DFT results

ωB97M-V//r2SCAN+rVV10 predicts that the reaction O-Sn(OMe)3* + H2O → O-Sn(OH)(OMe)2* + MeOH (co-reactant's ligand exchange; following O-H* + Sn(OMe)4 → O-Sn(OMe)3* + MeOH; the grafted Sn is bonded to one O and one OH of the surface) on wurtzite-phase ZnO(0001) ALD starting surface with 5.6 bridging hydroxyls (OH) per nm² (slab model with a 1.08 nm² lateral cell) (remark: r2SCAN+rVV10 missed its lab check on barriers; a higher saddle may lie on the way; the barrier may be largely the molecule's release from another site; the polar slab has an unscreened field) has an Ea from the adsorbed state of 0.94 eV, an ETS − E(separated reactants) of -0.24 eV, a reverse activation barrier measured from the adsorbed final state of 0.41 eV and an overall kinetic barrier for reaction and desorption (largest cumulative climb between any state and a later one) of 1.17 eV.

HISS gives the V_O + 2H defect close to the β-Ga₂O₃(2̄01)/amorphous SiO₂ interface (site 1.0 Å deep in the β-Ga₂O₃ layer from interface 1) (remark: one site in one model; the passivant doesn't stay bonded at the defect; its depth differs with its charge; the same calculation in HSE06 missed its lab check) an E(+2/0) − EV(β-Ga₂O₃) of 4.31 eV.

HSE06-D3(BJ)//r2SCAN+rVV10 predicts that the reaction C2H4(g) → C2H4* (addition to dangling bonds; one C atom bonds to each site) at the two atoms of the upper terrace's last dimer (bare Si and bare Si) on otherwise H-saturated Si(001)(2×1) containing rebonded SB steps (slab model with a 4.73 nm² lateral cell) (remark: r2SCAN+rVV10 missed its lab check on barriers) has an Ea from the adsorbed state of 0.04 eV, an ETS − E(separated reactants) of -0.48 eV and a ΔE‡_rev of 1.93 eV.

r2SCAN gives Pd on Ga's site in β-Ga2O3 in C2/m (on the Ga site with 6 O neighbours at a mean 2.00 Å, net spin 0 μB at charge +1 and 1 μB at charge 0) (remark: such energies were too low in their lab check) an Eem for electron capture at q = +1 (vertical, if radiative) of 0.17 eV and a vertical photoionisation energy for electron release from charge state 0 of 2.32 eV.

ωB97M-V/C-PCM//B3LYP-D4 gives neutral Sn–O bond hydrolysis in SnF₃–OSn(OH)₃ (SnO₂ cluster model) in water (pure-water hydrolysis, 3 explicit water molecules added) (remark: this method missed its lab check; the metal has fewer neighbors than in many solids, so may react far more easily than its film; the metal may hold too few waters; ωB97M-V's barriers on metals are below measured ones; forms with a further bridge, which can be much lower, were left out) a largest free energy barrier at 25 °C measured from the reactants or any preceding minimum of 70.4 kJ/mol and a decadic logarithm of the Eyring–Polanyi rate per bond in s⁻¹ at 25 °C in neat water of 0.5.

PBEsol on r2SCAN geometries predicts that vacancy-mediated migration of Re in columbium carbide (NbC) in Fm3̄m (substitutional on the Nb site, paired with V_Nb) (remark: not checked against measurements; the ideal crystal is unstable in this method) has a solute–vacancy binding energy (positive = attractive) of 0.30 eV.

r2SCAN gives an O vacancy with added 2 H near the interface of amorphous La2O3 on amorphous SiO2 (1.8 Å into the amorphous La2O3 from interface 1) (remark: one site in one model; includes a wider rearrangement of the stack; the same calculation in HSE06 missed its lab check) a trap energy ET − EV for the +2/0 transition, with respect to the a-La₂O₃ valence band of 2.61 eV.

r2SCAN predicts that an O atom (bonded to 2 Ga and 1 Zn; 3.31 Å from the defect) at an O vacancy holding one H (charge -1; as H on metal; the missing O was bonded to 1 Ga and 2 Zn; nearest metals Zn at 1.2 Å, Zn at 1.8 Å, Ga at 1.9 Å, Zn at 3.3 Å and Ga at 3.8 Å) in low-density a-InGaZnO₄ (ρ = 5.53 g/cm³) (remark: not checked against measurements; a learned potential made the glass; it may ionize in a larger cell; metals trap two of the electrons, and in HSE06 such forms are almost never as stable as charge +1; without the cell's charged background, about 0.2 eV higher per unit of positive charge; with the core hole its sign may differ) has an initial-state oxygen 1s core-electron binding energy minus its mean value in the film without defects of -0.42 eV and a ΔEB(O 1s, initial state) with respect to the same site in the defect-free cell of -0.16 eV.

LC-ωPBE-D3(BJ)/SMD//B3LYP-D4 gives the rupture of the Si–O bond of Si(OH)₃-OSi(NH₂)₃ (a model cluster for silicon oxynitride) by a water molecule with the aid of H₃PO₄ in aqueous solution (associative pathway, 3 additional explicit waters, etchant concentration 1 mol/L) (remark: this method missed its lab check; in ωB97M-V/SMD it lies below a neighboring minimum, so is no barrier from that side) a ΔG(TS2, 2 H transfers) vs. separated reactants at 25 °C of 53.5 kJ/mol and a Gibbs free energy change from the isolated reactants to transition state 3 (silicon–oxygen bond scission) at 25 °C of 52.5 kJ/mol.

HISS gives the La_{Al} defect in alpha-aluminum(III) oxide in R3̄c (total spin moment of 1 μB in the +1 charge state and 0 μB in the 0 charge state) (remark: such values missed their lab check) a full width at half maximum of the emission band at 0 K for electron capture at charge +1 of 0.83 eV.

r2SCAN+rVV10 gives an isolated Cu adatom on a pseudomorphic Ru monolayer on Pt(111) (remark: not checked against measurements; the program warned about an electronic state; the slab's magnetism may be an artefact; the added element's arrangement is assumed) an adatom migration barrier for hopping in the most favourable direction of 0.180 eV.

r2SCAN predicts that an O atom (bonded to 1 In and 3 Zn; 3.29 Å from the defect) at an O vacancy holding one H (charge -1; as H on metal; the missing O was bonded to 3 In and 1 Zn; nearest metals In at 2.1 Å, In at 2.1 Å, Zn at 2.2 Å, In at 2.6 Å and Zn at 3.7 Å) in amorphous In-Ga-Zn-O (In:Ga:Zn = 10:1:1) (remark: not checked against measurements; a learned potential made the glass; it may ionize in a larger cell; metals trap two of the electrons, and in HSE06 such forms are almost never as stable as charge +1; without the cell's charged background, about 0.2 eV higher per unit of positive charge; with the core hole its sign may differ) has an initial-state oxygen 1s core-electron binding energy minus its mean value in the film without defects of -0.01 eV and a ΔEB(O 1s, initial state) with respect to the same site in the defect-free cell of 0.10 eV.